{"compound": "Pt1 Ru2", "space_group": "P-62m", "system": "constrained to the Ru₂Ni lattice", "method": "HISS", "calculated energy gap [eV]": 0.00}
{"compound": "As1 Ba4 Bi1 O8", "space_group": "Cmmm", "system": "uniaxial strain ∥ [100]: -1.5%", "method": "HISS+SOC", "calculated energy gap [eV]": 3.05}
{"compound": "Zr2WMo3", "space_group": "R-3m", "method": "DFT-HSE06", "calculated energy gap [eV]": 0.00}
{"compound": "TiMg", "space_group": "P4/nmm", "method": "WC", "calculated energy gap [eV]": 0.00}
{"compound": "Al2B2P3Sb", "space_group": "R3m", "method": "DFT-HSE06", "calculated energy gap [eV]": 1.20}
{"compound": "Ag1 Fe4 Pd6 Zn1", "space_group": "I4/mmm", "method": "PBEsol+DMFT", "calculated energy gap [eV]": 0.00}
{"compound": "Cd4 Mg1 S1 Se4", "space_group": "P1", "method": "DFT-HSE06", "calculated energy gap [eV]": 1.98}
{"compound": "Ir1 K1 S2", "space_group": "R-3m", "method": "LDA+SOC", "calculated energy gap [eV]": 1.05}
{"compound": "CdZnS2", "space_group": "R3m", "method": "DFT-HSE06", "calculated energy gap [eV]": 2.39}
{"compound": "AgGaSe2O8", "space_group": "C2/m", "system": "-2% biaxial strain in the (001) plane", "method": "DFT-r2SCAN", "remark": "doubtful: two programs disagree under PBEsol", "calculated energy gap [eV]": 2.04}
{"compound": "La1 Mg2 Nb1 O6", "space_group": "R3", "method": "B1WC", "calculated energy gap [eV]": 5.07}
{"compound": "CdInAlSe4", "space_group": "I-4", "system": "on the lattice of MgInAlSe4", "method": "DFT-PBEsol", "calculated energy gap [eV]": 1.34}